compound; space group; theory; energy difference ΔE with respect to the P21 phase [meV/atom]
ordered Hf0.5Zr0.5O2; Cmmm; RPBE; 23.05